Simulation summary

compound; symmetry; theory; lowest zone-center optical phonon frequency (negative if imaginary) [1/cm]
Ba2Zr2O5; P4/mmm; DFT (LDA); 82.06